Calculated properties

We ran rev-vdW-DF2 on a 2D form of ordered In₀.₅Ga₀.₅S (P3̄m1) (2L) (remark: doubtful) and found that its conduction band minimum below the vacuum level is 5.09 eV.